{"formula": "Cs2PtCl2Br2", "sg": "Pmm2", "xc": "r²SCAN", "remark": "without LO-TO splitting", "highest optical phonon frequency at Γ [cm^-1]": 302}